Calculated properties

1. Pbam Bi2Al4O9(010) on F-43m GaAs(110): r²SCAN+rVV10 with HSE06 band edges valence offset (film less substrate) -2.59 eV, conduction offset (film less substrate) -0.0333 eV